the study of doping limits (r2SCAN+rVV10, against HSE06's band edges) predicts that hexagonal YAl$_3$C$_3$ in P6$_3$/mmc has a p-type Fermi level limit above E$_v$ of -0.05 eV and an upper limit of the Fermi level under n-type doping, measured down from the CBM of -1.18 eV. the study of doping limits (r2SCAN, against HSE06's band edges) gives monoclinic AlSi$_{23}$C$_{23}$N in Pm a p-type Fermi level limit above E$_v$ of 1.06 eV, an upper limit of the Fermi level under n-type doping, measured down from the CBM of 0.70 eV and a min(n-type doping limit below CBM, p-type doping limit above VBM) of 0.70 eV. the study of doping limits (r2SCAN, against HSE06's band edges) gives triclinic NaLi$_5$Ga$_8$Sb$_2$Te$_{12}$ in P1 a p-type Fermi level limit above E$_v$ of 0.67 eV, an upper limit of the Fermi level under n-type doping, measured down from the CBM of 0.70 eV and a min(n-type doping limit below CBM, p-type doping limit above VBM) of 0.67 eV. the study of doping limits (r2SCAN+rVV10, against HSE06's band edges) gives Ga2GeSiTe2 in R3m a p-type Fermi level limit above E$_v$ of -0.82 eV and an upper limit of the Fermi level under n-type doping, measured down from the CBM of 0.26 eV. the study of doping limits (r2SCAN+rVV10, against HSE06's band edges) gives trigonal ordered Ge$_{0.25}$Si$_{0.75}$ in P$\bar{3}$m1 a p-type Fermi level limit above E$_v$ of -1.82 eV and an upper limit of the Fermi level under n-type doping, measured down from the CBM of -0.61 eV. the study of doping limits (r2SCAN+rVV10, against HSE06's band edges) predicts that anti-CdCl2-type Cs2O in R-3m has a p-type Fermi level limit above E$_v$ of 0.15 eV and an upper limit of the Fermi level under n-type doping, measured down from the CBM of -0.46 eV. the study of doping limits (r2SCAN+rVV10, against HSE06's band edges) gives monoclinic ordered In$_{0.5}$Ga$_{0.5}$Te in C2/c a p-type Fermi level limit above E$_v$ of -0.94 eV. the study of doping limits (r2SCAN+rVV10, against HSE06's band edges) gives Cs2NdDySe2S2 in Pm a p-type Fermi level limit above E$_v$ of -0.28 eV, an upper limit of the Fermi level under n-type doping, measured down from the CBM of -0.95 eV and a larger of the doping-limit offsets E$_C$ − E$_{lim}$(n) and E$_{lim}$(p) − E$_V$ of -0.28 eV. the study of doping limits (r2SCAN, against HSE06's band edges) gives trigonal BaBiSbO$_6$ in P312 a p-type Fermi level limit above E$_v$ of 1.14 eV and an upper limit of the Fermi level under n-type doping, measured down from the CBM of -0.69 eV. the study of doping limits (r2SCAN+rVV10, against HSE06's band edges) predicts that orthorhombic Sn$_3$O$_4$ in Pbcn has a p-type Fermi level limit above E$_v$ of 0.21 eV, an upper limit of the Fermi level under n-type doping, measured down from the CBM of -0.29 eV and a min(n-type doping limit below CBM, p-type doping limit above VBM) of -0.29 eV. the study of doping limits (r2SCAN, against HSE06's band edges) predicts that tetragonal MgIn$_2$Se$_4$ in I$\bar{4}$ has a p-type Fermi level limit above E$_v$ of 1.15 eV, an upper limit of the Fermi level under n-type doping, measured down from the CBM of -0.03 eV and a min(n-type doping limit below CBM, p-type doping limit above VBM) of -0.03 eV. the study of doping limits (r2SCAN, against HSE06's band edges) gives orthorhombic Ba$_2$Cu$_2$ZnO$_2$Te$_2$ in Cmce a p-type Fermi level limit above E$_v$ of -0.49 eV. the study of doping limits (r2SCAN, against HSE06's band edges) predicts that trigonal Hf$_2$(CN$_2$)N$_2$ in P$\bar{3}$m1 has a p-type Fermi level limit above E$_v$ of 0.70 eV and an upper limit of the Fermi level under n-type doping, measured down from the CBM of 0.56 eV. the study of doping limits (r2SCAN, against HSE06's band edges) predicts that monoclinic BeAl$_2$SiN$_4$ in Pc has a p-type Fermi level limit above E$_v$ of 2.26 eV and an upper limit of the Fermi level under n-type doping, measured down from the CBM of 2.03 eV. the study of doping limits (r2SCAN+rVV10, against HSE06's band edges) predicts that rhombohedral CaMgTe$_2$ in R$\bar{3}$m has a p-type Fermi level limit above E$_v$ of -0.27 eV, an upper limit of the Fermi level under n-type doping, measured down from the CBM of 0.25 eV and a larger of the doping-limit offsets E$_C$ − E$_{lim}$(n) and E$_{lim}$(p) − E$_V$ of 0.25 eV. the study of doping limits (r2SCAN+rVV10, against HSE06's band edges) predicts that rhombohedral TlInSeS in R3m has a p-type Fermi level limit above E$_v$ of -0.51 eV and an upper limit of the Fermi level under n-type doping, measured down from the CBM of -0.26 eV.